Calculated properties

At the HSE06 ΔSCF on r²SCAN+rVV10 geometries level, an O atom (in Cl3H2Hf2O3; bonded to 2 Hf) of the adsorbed product of the step Hf-O-H* + HfCl4 → Hf-O-HfCl3* + HCl (earlier: HfCl4 binds at O-H and loses Cl as HCl, then H2O replaces the grafted group's Cl with OH, releasing HCl (three times)) on hydroxylated α-cristobalite SiO2(101) (single silanols, 4.9 OH/nm²) (coverage 0.61 per nm²) (remark: not checked against measurements; the product may have lower forms) shows a core-level O 1s binding-energy shift (relative to O bonded to 2 H in gaseous H2O) of -3.48 eV. According to HSE06 ΔSCF on r²SCAN geometries, an O atom (of a hydroxyl; neighbours Ga at 1.87 Å (which has 4 O), Ga at 2.06 Å (5 O); H at 0.972 Å; 0.97 Å from the defect) at interstitial H (charge +1; as a hydroxyl; nearest metals Ga at 2.4 Å, Ga at 2.4 Å, Ga at 2.9 Å, Ga at 3.1 Å and Ga at 3.7 Å) in amorphous Ga-Zn mixed oxide with a molar Ga-to-Zn ratio of 1:1 (remark: a learned potential made the glass; without the cell's charged background, about 0.2 eV higher per unit of positive charge) has a core-level O 1s binding-energy shift (relative to its element's mean in the defect-free film) of 1.78 eV. According to LAK ΔSCF on r²SCAN geometries, an O atom (neighbours Ga at 1.86 Å (which has 4 O), In at 2.18 Å (4 O), In at 2.19 Å (5 O), Zn at 2.22 Å (4 O); 2.68 Å from the defect) at an O vacancy holding one H (charge +1; as H on metal; the missing O was bonded to 2 Ga and 1 Zn; nearest metals Ga at 1.8 Å, Zn at 1.9 Å, Ga at 2.6 Å, Ga at 2.7 Å and Ga at 3.7 Å) in amorphous phase of In-Ga-Zn-O with 2:1:1 cation stoichiometry (remark: not checked against measurements; a learned potential made the glass; without the cell's charged background, about 0.2 eV higher per unit of positive charge) has a core-level O 1s binding-energy shift (relative to its element's mean in the defect-free film) of 0.73 eV. According to HSE06 ΔSCF, an O atom (bonded to 2 Si at 1.63 to 1.65 Å with an angle of 141°; 4.1 Å from the defect's centre; 0.8 Å into the amorphous SiO2 from the interface) at a Si dangling bond (backed by three Si, a centre of the Pb family) (charge +1; 1.3 Å into the Si from the interface) in a stack of SiO2 on Si(111) (remark: atoms' shifts narrowly missed their lab check; one small model of the interface) has a core-level O 1s binding-energy shift (relative to the same atom without the defect) of 0.37 eV. According to r²SCAN ΔSCF, an O atom (neighbours Ga at 1.88 Å (which has 3 O), Zn at 2.08 Å (4 O), In at 2.18 Å (5 O), In at 2.48 Å (6 O); 2.57 Å from the defect) at an O vacancy holding one H (charge +1; as H on metal; the missing O was bonded to 2 Ga and 1 Zn; nearest metals Ga at 1.7 Å, Ga at 1.9 Å, Zn at 2.3 Å, Ga at 3.6 Å and In at 3.8 Å) in amorphous InGaZnO4 of low density (4.75 g/cm³) (remark: not checked against measurements; a learned potential made the glass; without the cell's charged background, about 0.2 eV higher per unit of positive charge) has a core-level O 1s binding-energy shift (relative to its element's mean in the defect-free film) of 0.56 eV. At the r²SCAN ΔSCF on r²SCAN+rVV10 geometries level, an O atom (in C5HF6O2, which has no bond to the surface; bonded to C; accepting an H bond from N; one of 2 alike) of reacted hexafluoroacetylacetone (enol) (split into C5HF6O2 (with no bond to the surface) and H (on N)) on AlN(0001), with NH2 on three in four of the top Al atoms and NH3 on the rest (coverage 1.00 per nm²) (remark: not checked against measurements; the slab has an unscreened polarization field; other products may be lower) shows a core-level O 1s binding-energy shift (relative to O bonded to C in gaseous Hhfac) of -3.96 eV, an initial-state part of the O 1s shift (relative to O bonded to C in gaseous Hhfac) of -2.80 eV and a final-state (screening) part of the O 1s shift (relative to O bonded to C in gaseous Hhfac) of -1.16 eV. At the LAK ΔSCF on r²SCAN geometries level, an O atom (neighbours Ga at 1.82 Å (which has 4 O), In at 2.08 Å (5 O), In at 2.13 Å (5 O)) in amorphous In-Ga mixed oxide with a molar In-to-Ga ratio of 3:1 (defect-free, quenched sample 3) (remark: not checked against measurements; a learned potential made the glass) shows a core-level O 1s binding-energy shift (relative to its element's mean in the defect-free film) of 0.21 eV. At the PBEsol ΔSCF on r²SCAN geometries level, an added O atom (bonded to 5 Ti at 2.07 to 2.26 Å; in the electrode's outer plane) at O on N's site (in the electrode's outer plane) in a stack of TiN(001)/a-HfO2/TiN(001) MIM structure with 5.2 added oxygen atoms per nm² (remark: atoms' shifts narrowly missed their lab check; one small model of the interface; the stack has a lower, rebuilt form; the shift's zero is unsure by a few tenths of an eV) shows a core-level O 1s binding-energy shift (relative to the mean line 3 to 5.5 Å from the metal in the amorphous HfO2 without the defect) of 0.53 eV, an initial-state part of the O 1s shift (relative to the mean line 3 to 5.5 Å from the metal in the amorphous HfO2 without the defect) of 1.43 eV and a final-state (screening) part of the O 1s shift (relative to the mean line 3 to 5.5 Å from the metal in the amorphous HfO2 without the defect) of -0.90 eV. At the LAK ΔSCF on r²SCAN geometries level, an O atom (neighbours Ga at 1.79 Å (which has 4 O), Zn at 1.91 Å (4 O), In at 2.16 Å (4 O); 3.14 Å from the defect) at an O vacancy holding one H (charge -1; as H on metal; the missing O was bonded to 1 In and 2 Ga; nearest metals Ga at 1.8 Å, Ga at 1.8 Å, In at 2.1 Å, Ga at 3.6 Å and Ga at 3.6 Å) in amorphous phase of In-Ga-Zn-O with 2:3:1 cation stoichiometry (remark: not checked against measurements; a learned potential made the glass; it may ionize in a larger cell; metals trap two of the electrons, and in HSE06 such forms are almost never as stable as charge +1; without the cell's charged background, about 0.2 eV higher per unit of positive charge) shows a core-level O 1s binding-energy shift (relative to its element's mean in the defect-free film) of -0.65 eV. According to r²SCAN ΔSCF, an O atom (neighbours Ga at 1.89 Å (which has 4 O), In at 2.14 Å (6 O), In at 2.18 Å (5 O), In at 2.47 Å (6 O)) in amorphous phase of In-Ga-Zn-O with 1:2:1 cation stoichiometry (defect-free, quenched sample 4) (remark: not checked against measurements; a learned potential made the glass) has a core-level O 1s binding-energy shift (relative to its element's mean in the defect-free film) of 0.23 eV. According to r²SCAN ΔSCF, Nb on the In site in cubic In2O3 (charge +2, on the In site with 6 O at 2.13 to 2.23 Å, atom: O with 1 Nb at 1.96 Å and 3 In at 2.27 to 2.37 Å, 2.0 Å from the defect) (remark: such values missed their lab check) has a core-level O 1s binding-energy shift (relative to the perfect crystal) of 1.21 eV, an initial-state part of the O 1s shift (relative to the perfect crystal) of 1.30 eV and a final-state (screening) part of the O 1s shift (relative to the perfect crystal) of -0.09 eV. According to HSE06 ΔSCF on r²SCAN geometries, the Si-H pair (Si_Zr–H_i) in monoclinic ZrO2 (charge -1, atom: O with 3 Zr at 2.08 to 2.13 Å, 2.1 Å from the defect) (remark: such values missed their lab check) has a core-level O 1s binding-energy shift (relative to the same site in the perfect crystal) of -0.88 eV and a core-level O 1s binding-energy shift (relative to the mean over O's sites in the perfect crystal) of -0.63 eV. At the r²SCAN ΔSCF level, an O atom (bonded to 2 Hf at 2.09 to 2.72 Å and 3 Mo at 2.12 to 2.16 Å; 1.4 Å outside the electrode's outer plane) in a stack of monoclinic HfO2(010) between Mo(110) electrodes (remark: atoms' shifts narrowly missed their lab check; one small model of the interface; the shift's zero is unsure by a few tenths of an eV) shows a core-level O 1s binding-energy shift (relative to the mean line 3 to 5.5 Å from the metal in the monoclinic HfO2(010)) of 0.02 eV. According to r²SCAN ΔSCF, an O atom (bonded to 2 Al at 1.76 to 1.79 Å and 1 Ti at 2.18 Å; 2.1 Å into the amorphous Al2O3 from the electrode's outer plane) in a stack of amorphous Al2O3 between TiN(001) electrodes (remark: atoms' shifts narrowly missed their lab check; one small model of the interface; the stack has a lower, rebuilt form; the shift's zero is unsure by a few tenths of an eV) has a core-level O 1s binding-energy shift (relative to the mean line 3 to 5.5 Å from the metal in the amorphous Al2O3) of -1.56 eV. At the HSE06 ΔSCF level, an O atom (bonded to 2 Hf at 1.94 to 1.97 Å with an angle of 148°; 1.5 Å into the amorphous HfO2 from the SiO2/HfO2 interface nearest the channel's upper face) in a stack of HfO2/nitrided SiO2/Si(001) (remark: atoms' shifts narrowly missed their lab check; one small model of the interface; includes this model's interface dipole) shows a core-level O 1s binding-energy shift (relative to the mean line inside the amorphous SiO2 on the channel's upper face) of -2.02 eV. According to PBEsol ΔSCF on r²SCAN+rVV10 geometries, an O atom (in C8H11O2Si; bonded to C and Si; one of 2 alike) of the adsorbed product of the step Si-H* + SiPh(OMe)3 → Si-SiPh(OMe)2* + MeOH on hydrogen-passivated Si(100)-2×1 surface with a single H on every dimer atom (coverage 0.85 per nm²) (remark: not checked against measurements; the product may have lower forms) has a core-level O 1s binding-energy shift (relative to O bonded to C and Si in gaseous SiPh(OMe)3) of -1.11 eV.